Computed values

We ran DD-PBE0 on HSE06 geometries on a substitutional Zr impurity at the Al site paired with a substitutional Ca impurity at the Al site in corundum (aluminum oxide) (charge +2, spin 1, about C1 symmetry, nucleus: O with 3 Al at 1.86 to 1.93 Å, 1 Ca at 2.14 Å and 1 O at 2.14 Å, 2.14 Å from the atom with the most spin) and found that its isotropic hyperfine parameter a for ¹⁷O is -36.3 MHz, its anisotropic part b of the ¹⁷O hyperfine interaction (A∥ = a$_{iso}$ + 2b) is -34.5 MHz, its e²qQ/h for ¹⁷O is -6.43 MHz and its Voronoi atomic spin population ρ is 0.409 electrons.
We ran HSE06 on r²SCAN geometries on a Zn atom (bonded to 4 O; 3.99 Å from the defect) at an O vacancy (charge 0; the missing O was bonded to 2 Ga and 1 Zn; nearest metals Zn at 1.5 Å, Ga at 1.9 Å, Ga at 2.4 Å, Zn at 3.2 Å and Zn at 3.4 Å) in amorphous gallium-zinc oxide (1:2 Ga:Zn) (remark: such values missed their lab check; a learned potential made the glass) and found that its ⁶⁷Zn quadrupolar coupling constant C_Q is 27.3 MHz.